DFT results

Li2MnSnS4 (space group Pc)
functional: r2SCAN and HSE06
C46: -0.1 GPa

SrGe2P2 (space group P4_2mc)
functional: DFT (r2SCAN)
C11: 132 GPa
C12: 14.3 GPa
C13: 26.8 GPa
C33: 106 GPa
C44: 26.4 GPa
C66: 16.3 GPa

CaNi3(CO3)4 (space group R32)
functional: r2SCAN+U and HSE06
C11: 250 GPa
C12: 123 GPa
C13: 80.2 GPa
C33: 150 GPa
C44: 39.9 GPa
C14: 24.8 GPa

Ga4SnSe7 (space group Pc)
functional: r2SCAN+rVV10 and r2SCAN
C44: 16.8 GPa
C55: 10.9 GPa
C66: 14.8 GPa
C15: -0.2 GPa
C25: -0.5 GPa
C35: -4.2 GPa

CaAg2SiSe4 (space group I222)
functional: r2SCAN+rVV10 and r2SCAN
C11: 95.7 GPa
C12: 34.4 GPa
C13: 47.6 GPa
C22: 62.0 GPa
C23: 31.1 GPa
C33: 46.0 GPa

Ag2Al2Te3S (space group C2)
functional: r2SCAN+rVV10 and r2SCAN
C44: 21.5 GPa
C55: 14.9 GPa
C66: 26.6 GPa
C15: -8.8 GPa
C25: 1.9 GPa
C35: 3.2 GPa

CaLa3Co2O8 (space group Cm)
functional: r2SCAN+U and HSE06
C46: 1.8 GPa

Cu2VO3(PO4) (space group Cm)
functional: r2SCAN and HSE06
C44: 75.6 GPa
C55: 47.9 GPa
C66: 17.7 GPa
C15: 12.2 GPa
C25: 26.2 GPa
C35: 46.1 GPa

Bi6TiV2O16 (space group C2)
functional: DFT (r2SCAN)
C11: 83.7 GPa
C12: 24.5 GPa
C13: 47.3 GPa
C22: 132 GPa
C23: 29.0 GPa
C33: 135 GPa

ZnInAlS4 (space group I-4)
functional: DFT (r2SCAN)
C11: 67.3 GPa
C12: 41.4 GPa
C13: 32.6 GPa
C33: 64.2 GPa
C44: 34.3 GPa
C66: 44.0 GPa

lutetium pyrosilicate (space group P4_32_12)
functional: DFT (r2SCAN)
C11: 320 GPa
C12: 104 GPa
C13: 85.9 GPa
C33: 348 GPa
C44: 58.6 GPa
C66: 76.5 GPa

Cu2In2SiS6 (space group Cc)
functional: DFT (r2SCAN)
C46: -2.6 GPa